DFT results

Crystal; Symmetry; Case; Functional; Result
InTlZn4Sr2; R-3m; on the lattice of Sr2Hg4TlIn; GGA-PBEsol; "average distance from each atom to its closest neighbor 3.206 Å; mean distance between the Zn site and its first-shell neighbors 3.368 Å"
Cu2OF2; C2/m; on the lattice of Sn2OF2; rev-vdW-DF2; "average distance from each atom to its closest neighbor 1.859 Å; mean distance between the Cu site and its first-shell neighbors 1.919 Å"
RuTiBa2O6; P4/mmm; on the lattice of Sr2TiRuO6; GGA-PBE; "average distance from each atom to its closest neighbor 2.125 Å; mean distance between the barium site and the 12 closest atoms 2.788 Å"
GaAs; P6_3/mmc; on the lattice of AlAs; GGA-PBEsol; "average distance from each atom to its closest neighbor 2.621 Å; mean distance between the gallium site and the 6 closest atoms 2.621 Å"